{"compound": "KY5Ag4O10", "space_group": "P63/mmc", "method": "DFT (r2SCAN)", "calculated E_g [eV]": 2.96}
{"compound": "monoclinic Co2 Cs2 O5", "space_group": "No. 12", "method": "r²SCAN+U", "calculated E_g [eV]": 1.76}